WMoS₂Se₂ (Cm) by GFN1-xTB (tight binding) (remark: doubtful: it relaxed to a cell whose proportions differ from the given one's by over 8%) -> CBM effective mass 1.17 m0